Task: estimate the HSE06 result for the (010) facet of lutetium oxide (LuO₂) in C2/m (3.6 Å thick film).
Answer: theoretical VBM–CBM gap 3.98 eV

Q: What does r2SCAN give for the (001) surface of HfPo in Fm-3m (11.9 Å film)?
A: The mean nearest-neighbor separation is 2.991 Å, the slab thickness between the outermost nuclei is 11.12 Å and the shortest interatomic contact is 2.990 Å.